DFT results

crystal; space group; system; method; strain energy per atom [meV/atom]; half-trace of the in-plane stress tensor (compression negative) [GPa]
indium gallium aluminum phosphide InGaAlP3; P3m1; biaxially strained by +2% in the (0001) plane, cell otherwise fixed; PET-OMAD-S+D3(BJ) (machine-learned potential); 9.606; 3.471